* ZrSe2Br2 (C2/m), -3.6% biaxial strain in the (001) plane: r²SCAN+D3(BJ) energy relative to the unstrained cell 22.14 meV/atom, mean in-plane stress, positive in tension -3.782 GPa
* O2 Si1 (C222$_{1}$, no. 20), shear strain of +1.2% between the [100] and [010] directions: optB88-vdW energy relative to the unstrained cell -0.152 meV/atom, shear stress 0.255 GPa
* Ga2 S1 Te1 (P6$_{3}$mc, no. 186), under biaxial strain of +2.4% in the (0001) plane, other dimensions fixed: PBEsol+D3(BJ) energy relative to the unstrained cell 9.195 meV/atom, mean in-plane stress, positive in tension 2.351 GPa
* 2H-SiC (P63mc), +1.2% shear strain between [11-20] and [1-100]: r²SCAN energy relative to the unstrained cell 0.994 meV/atom, shear stress 2.577 GPa
* Ge5 Si3 (R3m, no. 160), +1.2% axial strain in the [11-20] direction: r²SCAN energy relative to the unstrained cell 1.467 meV/atom, uniaxial stress, positive in tension 1.793 GPa
* Br1 Cl1 O4 Pb2 Sb2 (Amm2, no. 38), +1.6% axial strain in the [001] direction: PBEsol energy relative to the unstrained cell 0.641 meV/atom, uniaxial stress, positive in tension 0.668 GPa
* La1 Na2 S3 Sc1 Se1 (Pm, no. 6), under biaxial strain of +2% in the (010) plane, other dimensions fixed: r²SCAN energy relative to the unstrained cell 6.096 meV/atom, mean in-plane stress, positive in tension 1.970 GPa
* TiO$_{2}$(B), +1% axial strain in the [010] direction: PBEsol energy relative to the unstrained cell 0.895 meV/atom, uniaxial stress, positive in tension 2.434 GPa
* Mg1 S2 Zn1 (P-4m2, no. 115), under biaxial strain of +2% in the (001) plane, other dimensions fixed: r²SCAN energy relative to the unstrained cell 7.101 meV/atom, mean in-plane stress, positive in tension 2.679 GPa
* Ge3Si (R3m), +2% biaxial strain in the (0001) plane: AM05 energy relative to the unstrained cell 9.344 meV/atom, mean in-plane stress, positive in tension 3.225 GPa
* Hf1 O2 (Pmn2$_{1}$, no. 31), shear strain of +3.38% between the [100] and [010] directions: PBEsol energy relative to the unstrained cell 3.606 meV/atom, shear stress 3.077 GPa
* Se2 Te1 (C2/m, no. 12), +1% axial strain in the [001] direction: r²SCAN+D3(BJ) energy relative to the unstrained cell 0.306 meV/atom, uniaxial stress, positive in tension 0.370 GPa
* Co1 Ni3 (R-3m, no. 166), +1.6% isotropic strain within the (0001) plane: MACE-MPA-0 (machine-learned potential) energy relative to the unstrained cell 7.253 meV/atom, mean in-plane stress, positive in tension 6.367 GPa
* Ge3 Y1 (Cmcm, no. 63), under biaxial strain of +2.4% in the (010) plane, other dimensions fixed: MACE-MPA-0 (machine-learned potential) energy relative to the unstrained cell 12.22 meV/atom, mean in-plane stress, positive in tension 3.679 GPa
* In1 Sb1, +2.4% axial strain in the [110] direction: GAM energy relative to the unstrained cell 2.975 meV/atom, uniaxial stress, positive in tension 1.080 GPa
* AgAu2TeSe3I (Cm), +3% uniaxial strain along [001]: vdW-DF3-opt2 (remark: doubtful: it relaxed to a cell whose proportions differ from the given one's by over 8%) energy relative to the unstrained cell 0.046 meV/atom, uniaxial stress, positive in tension 0.087 GPa